Computed values

- F_O in the TiN(001)–m-HfO2(010)–TiN(001) capacitor stack, interface #1, 2.1 Å from the electrode's outermost atomic layer, first shell of 3 Hf and 1 Ti, 9.4×10¹³/cm²: DFT-PBEsol (remark: one site in one model; includes another atom's leaving its site; includes a wider rearrangement of the stack; only its sign was checked against measurements) shift of the electron barrier (positive if the effective work function rises) -0.19 eV
- an O vacancy in a stack of orthorhombic Hf0.5Zr0.5O2 between W(001) electrodes, 4.1 Å from the electrode's outer plane at interface 1, in the orthorhombic Hf0.5Zr0.5O2, at a site bonded to 1 Hf + 2 Zr, 7.5×10¹³ per cm²: DFT-HSE06 (remark: one site in one model; only its sign was checked against measurements) shift of the electron barrier (positive if the effective work function rises) 0.00 eV
- interstitial O in a stack of monoclinic HfO2(010) between Mo(110) electrodes with 5.6 more O per nm², 1.5 Å from the electrode's outer plane at interface 2, 9.4×10¹³ per cm²: LAK (remark: one site in one model; only its sign was checked against measurements) shift of the electron barrier (positive if the effective work function rises) 0.02 eV
- interstitial O in a stack of orthorhombic Hf0.5Zr0.5O2 between TiN(111) electrodes with 5.6 more O per nm², at a depth of 2.6 Å into the electrode from interface 1, 6.3×10¹³ cm⁻²: LAK (remark: one site in one model; the oxide holds a little charge at the Fermi level; only its sign was checked against measurements) shift of the electron barrier (positive if the effective work function rises) 0.03 eV
- interstitial H in a TaN(001)/a-HfO2/TaN(001) stack, at a depth of 3.2 Å into the electrode from interface 1, 8.0×10¹³ cm⁻²: DFT-r2SCAN (remark: one site in one model; includes a wider rearrangement of the stack; only its sign was checked against measurements) shift of the electron barrier (positive if the effective work function rises) -0.02 eV
- La_Ti in the Ti3AlC(001)/m-HfO2(001)/Ti3AlC(001) stack, in the terminating plane of the electrode at interface 1, site with 4 Al, 1 C and 1 O bonded neighbors, sheet density 7.5×10¹³ cm⁻²: DFT-HSE06 (remark: one site in one model; run without spin; only its sign was checked against measurements) shift of the electron barrier (positive if the effective work function rises) 0.13 eV
- O on N's site in a stack of amorphous Al2O3 between TiN(001) electrodes with 5.2 more O per nm², electrode side of interface 1, 4.3 Å from the interface, 6 Ti neighbours, 8.6×10¹³ /cm²: DFT-r2SCAN (remark: one site in one model; only its sign was checked against measurements) shift of the electron barrier (positive if the effective work function rises) -0.05 eV
- C on N's site in a stack of monoclinic ZrO2(010) between TiN(001) electrodes with 5.5 more O per nm², in the electrode's outer plane at interface 1, at a site bonded to 5 Ti, 9.2×10¹³ per cm²: LAK (remark: one site in one model; only its sign was checked against measurements) shift of the electron barrier (positive if the effective work function rises) 0.06 eV
- Y replacing Hf in amorphous HfO2 between ruthenium (0001) electrodes, interface #1, 2.7 Å from the electrode's outermost atomic layer, first shell of 5 O and 3 Ru, 10.5×10¹³/cm²: DFT-r2SCAN (remark: one site in one model; only its sign was checked against measurements) shift of the electron barrier (positive if the effective work function rises) 0.25 eV
- H interstitial in an W(110)-electroded amorphous HfO2 stack, 1.6 Å from the terminating plane of the electrode at interface 1, density per area 8.8×10¹³ cm⁻²: LAK (remark: one site in one model; only its sign was checked against measurements) shift of the electron barrier (positive if the effective work function rises) 0.02 eV